Simulation summary

At the r2SCAN+rVV10 with HSE06 band edges level, LuPO4(100) (I41/amd) covered by Te(10-10) (P3121) shows a valence band offset ΔEv (positive if lower in LuPO4) of 3.38 eV and a conduction band offset ΔEc (positive if lower in LuPO4) of -4.50 eV.
At the r2SCAN+rVV10 with HSE06 band edges level, MoS2(0001) (P63/mmc) covered by HfS2(0001) (P-3m1) shows a valence band offset ΔEv (positive if lower in MoS2) of -1.12 eV and a conduction band offset ΔEc (positive if lower in MoS2) of -0.72 eV.
At the r2SCAN+rVV10 with HSE06 band edges level, C2/c MgGeO3(110) on I-42d AgAlS2(101) shows a valence band offset ΔEv (positive if lower in AgAlS2) of -2.91 eV and a conduction band offset ΔEc (positive if lower in AgAlS2) of -1.51 eV.
At the r2SCAN+rVV10 with HSE06 band edges level, P21/c As2Se3(010) on F-43m SiC(110) shows a valence band offset ΔEv (positive if lower in SiC) of 0.81 eV and a conduction band offset ΔEc (positive if lower in SiC) of 0.55 eV.
At the r2SCAN+rVV10 with HSE06 band edges level, I4/mmm Bi2O2Te(112) on Cmc21 Si2N2O(100) shows a valence band offset ΔEv (positive if lower in Si2N2O) of 2.94 eV.
According to r2SCAN+rVV10 with HSE06 band edges, ZrS3(001) (P21/m) covered by ScF3(110) (Pm-3m) has a valence band offset ΔEv (positive if lower in ZrS3) of -6.49 eV and a conduction band offset ΔEc (positive if lower in ZrS3) of 0.33 eV.
At the r2SCAN+rVV10 with HSE06 band edges level, AlAs(110) (F-43m) covered by Lu2O3(110) (Ia-3) shows a valence band offset ΔEv (positive if lower in AlAs) of -2.36 eV and a conduction band offset ΔEc (positive if lower in AlAs) of 1.37 eV.
According to r2SCAN+rVV10 with HSE06 band edges, R-3 NiTiO3(10-11) on I-42m Zr3GeO8(001) has a valence band offset ΔEv (positive if lower in Zr3GeO8) of 1.01 eV and a conduction band offset ΔEc (positive if lower in Zr3GeO8) of -0.54 eV.